Calculated properties

crystal, symmetry, measured, functional, longitudinal speed of sound in a polycrystal [km/s], transverse speed of sound in a polycrystal [km/s], elastic Debye temperature [K]
sphalerite-type cadmium telluride, -, "longitudinal speed of sound = 3.4 km/s (zincblende, 300 K), transverse speed of sound = 1.7 km/s (zincblende, 300 K), Debye temperature = 158 K", GGA-PBE, 3.110, 1.557, 157.1
ordered InSb0.5As0.25P0.25, "P-42m, no. 111", -, PET-OMAD-S (machine-learned potential), 3.752, 1.991, 212.0